crystal  system  theory  highest harmonic wavenumber [cm-1]
Ni(NH3)5(H2O)²⁺ (aq)  octahedral triplet, two unpaired electrons  B3LYP-D4/C-PCM with no outer waters  3834
[CrF4(OH)(H2O)]²⁻ dianion in the aqueous phase  oct., spin mult. 4  B3LYP-D4/C-PCM with no outer waters  3822
TiO(OH)3⁻ (aq)  four-coordinate tetrahedral, total spin 0  B3LYP-D4/C-PCM with no outer waters  3819
aqueous [Ti(NO3)(OH)(H2O)4]²⁺  pentagonal bipyramidal, singlet, ligand bound by 2 O; ligand, in any protonation state: nitrate  B3LYP-D4/C-PCM with no outer waters  3814
aqueous [As(OH)3]  trigonal pyramidal, singlet  B3LYP-D4/C-PCM with no outer waters  3767
Si(C2O4)2(OH)(H2O)⁻ (aq)  octahedral, singlet, ligand bound by 4 carboxyl O; ligand, in any protonation state: oxalate  B3LYP-D4/C-PCM with no outer waters  3826
aqueous [MoF6(H2O)] complex  capped trigonal prismatic, singlet  B3LYP-D4/C-PCM with no outer waters  3760
Ni(C2H2N3)(H2O)5⁺ (aq)  octahedral, triplet, ligand bound by 1 ring N; ligand, in any protonation state: 1,2,4-triazole  B3LYP-D4/C-PCM with no outer waters  3825
aqueous [MoF5(OH)]⁻  octahedral, doublet  B3LYP-D4/C-PCM with no outer waters  3775
Pt(H2O)4²⁺ (aq)  SP-4 geometry, singlet spin state  B3LYP-D4/C-PCM with no outer waters  3750
Bi(OH)2(H2O)4⁺ (aq)  roughly octahedral, singlet  B3LYP-D4/C-PCM with no outer waters  3847
Ga(C6H5N3)(OH)(H2O)4²⁺ (aq)  octahedral, singlet, ligand bound by 1 ring N, protonated at ring N; ligand, in any protonation state: benzotriazole  B3LYP-D4/C-PCM with no outer waters  3814
aqueous [In(HSO4)(H2O)5]²⁺  octahedral, singlet, ligand bound by 1 sulfuryl O, protonated at sulfuryl O; ligand, in any protonation state: sulfate  B3LYP-D4/C-PCM with no outer waters  3786
aqueous HNO3  singlet, protonated at O; ligand, in any protonation state: nitrate  B3LYP-D4/C-PCM with no outer waters  3630
aqueous [Ta(H2NSO3)(OH)4(H2O)] complex  distorted octahedral, singlet, ligand bound by 1 sulfuryl O; ligand, in any protonation state: sulfamate  B3LYP-D4/C-PCM with no outer waters  3825
Mo(OH)(H2O)5²⁺ (aq)  oct., spin mult. 4  B3LYP-D4/C-PCM with no outer waters  3804